DFT (PBEsol) run on monoclinic Cu2FePd8 (space group #12), +1% biaxial strain in the (001) plane finished: net spin moment = 0.47 μB/atom
MACE-MPA-0 (machine-learned potential) run on Ag2HgGeTe4 (space group Pmn21) (remark: without LO-TO splitting) finished: highest optical phonon frequency at Γ = 184 cm⁻¹